compound  system  functional  remark  result
organosilicate glass (SiCOH) with CH2 as a quarter of its bridges (modelled as Si32C16O48H32)  reaction Si-C + CH3OH → Si-OCH3 + H-C of one molecule with one Si-C bond, at one 1.88 Å bond picked as typical, with the attacked Si bonded to 2 O and 2 C, and the leaving C to 2 H and 2 Si at angles of 107°, 108° and 118° to the bond, at the transition state  r2SCAN+rVV10  the glass is a bond-switching model  Bader charge of the attacked Si 3.06 e; Bader charge of the leaving C -1.34 e; Bader charge of the molecule's O -1.30 e; Bader charge of the transferred H 0.50 e
p-OSG (SiCOH) with 2 CH3 per 3 Si (cell composition Si27C18O45H54)  reaction Si-O + H2S → Si-SH + H-O of one molecule with one Si-O bond, at one 1.63 Å bond picked for a low product, with the attacked Si bonded to 3 O and 1 C, and the leaving O to 2 Si at an angle of 151° to the bond, before the molecule comes  r2SCAN+rVV10  the glass is a bond-switching model  Bader charge of the attacked Si 3.16 e; Bader charge of the leaving O -1.65 e
ordinary-density a-SiO2 constructed with a bond-switching algorithm  reaction Si-O + HCl → Si-Cl + H-O of one molecule with one Si-O bond, at one 1.63 Å Si–O bond picked for a low product, with the attacked Si bonded to 4 O, and the leaving O to 2 Si at 130° to the bond, with the molecule next to it before reaction  r2SCAN+rVV10  the glass is a bond-switching model  Bader charge of the attacked Si 3.26 e; Bader charge of the leaving O -1.64 e; Bader charge of the molecule's Cl -0.38 e; Bader charge of the transferred H 0.37 e
non-crystalline SiOₓ of composition x = 1.75 (Si40O70 cell)  reaction Si-O + H2 → Si-H + H-O of one molecule with one Si-O bond, at one 1.65 Å bond picked for a low transition state, with the attacked Si bonded to 2 O and 2 Si, and the leaving O to 2 Si at an angle of 146° to the bond, in the product  r2SCAN+rVV10  the glass is a bond-switching model  Bader charge of the attacked Si 1.75 e; Bader charge of the leaving O -1.44 e; Bader charge of the molecule's attacking H -0.62 e; Bader charge of the transferred H 0.65 e